First-principles data

LDA on r2SCAN+rVV10 geometries predicts that a free-standing (001) film of 3 cation layers cut from rutile (P42/mnm) TiO2 (bare, held to its symmetry) (remark: not checked against measurements; these methods wrongly put other TiO2 phases below rutile; keeps its phase only while its symmetry is held) has an energy above the bulk P42/mnm rutile phase of 2036.2 meV per cation.